compound	symmetry	functional	cell length a [Å]	unit cell dimension c [Å]	crystal density [g/cm³]	mean nearest-neighbor separation [Å]	average interlayer distance d [Å]
rhombohedral Ge6SnTe8	R-3, No. 148	r2SCAN+rVV10	9.749	16.89	5.646	2.734	5.630